Task: estimate the hybrid DFT (HSE06) result for substitutional Sn on the Ni site in hexagonal Ni3In (1 in 18) (remark: doubtful).
Answer: total magnetization of the cell 8.268 μB